Simulation summary

We ran GGA-PBEsol on the (110) surface of MgSc$_{3}$Ni$_{2}$ (space group P4/mmm) (film 6.7 angstroms in thickness) and found that its surface energy is 1.29 J/m2.
When the (100) surface of Rh$_{4}$CoNi$_{5}$ (space group C2/m) (film 6.4 angstroms in thickness) is calculated with MACE-MPA-0 (machine-learned potential), the surface energy is 2.21 J/m2.
When the (11$\bar{2}$0) surface of SrMg$_{2}$Rh (space group R3m) (film 9.2 angstroms in thickness) is calculated with r²SCAN, the surface energy is 0.77 J/m2.
When the (010) surface of Sr$_{2}$ZnAl$_{3}$ (space group Cm) (film 11.7 angstroms in thickness) is calculated with GGA-PBEsol, the surface energy is 0.94 J/m2.
When the (010) surface of ZrNbNiP (space group P2$_{1}$/m) (film 8.9 angstroms in thickness) is calculated with TM (remark: doubtful: it includes the strain energy of another functional's geometry), the surface energy is 2.67 J/m2.
When the (100) surface of CaRh$_{2}$Al$_{2}$ (space group P4/mbm) (film 11.1 angstroms in thickness) is calculated with WC (remark: doubtful: it includes the strain energy of another functional's geometry), the surface energy is 2.05 J/m2.
When the (101) surface of AgAlSe$_{2}$ (silver aluminum selenide) (space group P4$_{2}$/m) (film 4.3 angstroms in thickness) is calculated with HSE, the surface energy is 0.34 J/m2.
We ran GGA-PBEsol on the (110) surface of La$_{2}$Ni$_{2}$O$_{5}$ (space group P4$_{2}$/m) (film 9.3 angstroms in thickness) and found that its surface energy is 1.20 J/m2.